Computed values

Q: What does transition-state theory on rev-vdW-DF2//r²SCAN+rVV10 give for the reaction O-H* + Ru(EtCp)2 → O-Ru(EtCp)* + EtCpH (Ru(EtCp)2 = bis(ethylcyclopentadienyl)ruthenium) on hydroxylated m-HfO2(-111) (2.3 terminal OH/nm², 2.3 bridging OH/nm²) (1.31 nm² supercell, gas pressure 10 Pa) (remark: this method missed its lab check on sticking probabilities; an upper limit)?
A: The log10(r_net / s⁻¹) per site at 150 °C, competing reactions neglected is -15.1, the log10(r_net / s⁻¹) per site at 250 °C, competing reactions neglected is -11.6, the log10(r_net / s⁻¹) per site at 350 °C, competing reactions neglected is -9.8 and the log10(r_net / s⁻¹) per site at 450 °C, competing reactions neglected is -8.5.